Simulation summary

Crystal; Space group; Case; Method; Remark; Result
IrSn₂Zr₆; P-62m; Bi_{Sn}, substitution level 1/6; SevenNet-0 (machine-learned potential); -; substitution energy 0.30 eV
Cu3Pt2Ag4; Fmm2; -; r2SCAN; -; volume 15.0 Å³/atom
Cs₂Se(010); Fdd2; 4.8 Å thick; LDA; doubtful: it includes the strain energy of another functional's geometry; surface energy 0.13 J/m2
Ag₂BiMg₂Sb; Imma; -; LDA; -; theoretical band gap 0.00 eV
GeMg₃P₄Rb₂; C222; C_{P}, substitution level 1/16; PBEsol; -; theoretical gap between filled and empty levels 0.256 eV
K3NbSe2Te2; Fmm2; neutral K vacancy (next to 4 Se and 2 Te), 32-atom cell; HSE06; -; "theoretical widest gap near the Fermi level 1.990 eV; theoretical gap between filled and empty levels 0.000 eV"
Y2Cu2O5; Pnma; Au substituting for Cu (4-fold site), 1 in 8; r²SCAN+D3(BJ)-ATM; -; "theoretical widest gap near the Fermi level 2.113 eV; theoretical gap between filled and empty levels 0.058 eV"
GaNiSn; F-43m; Ge_{Ga}, substitution level 1/8; r2SCAN; -; substitution energy 0.42 eV